According to DFT (r2SCAN), FrPuO4 (#123) has a formation energy of -2.37 eV/atom.
According to r²SCAN+rVV10, AmAt3 (#148) has a formation energy of -1.08 eV/atom.